First-principles data

crystal  space group  system  functional  remark  calculated bandgap energy [eV]
SnAuSc  P-6m2  -  HSE06  -  0.00
C2N2S2Se  Pnma  -  HSE06+D3(BJ)  -  3.24
Ta2NiSe6  C2/m  -  PBEsol+DMFT  -  0.00
Co6TiTa  Pmm2  ε_biax = +2% in the (001) plane, all other strains zero  r2SCAN  doubtful  0.00
Sc4GaC2Pb  P-6m2  -  BEEF-vdW  -  0.00
Al2Sc2YN5  C2/m  ε_biax = +1% in the (001) plane  HSE06  -  1.87
GeBi2Sb2S7  P3m1  -  PBE0@PBE  -  1.56
MoIn6O12  R-3  -  mBJ  -  3.06
Fe2Co7Pt3  Cm  -3% biaxial strain in the (001) plane  mBEEF  -  0.00
C28H16S2  P2_1/c  at p = 3 GPa  LDA  -  1.48
NiPtHf2Ge2  R3m  same cell size and shape as Ti2PtNiGe2  HSE06  -  1.15
FeWV  P4/nmm  -  WC  -  0.00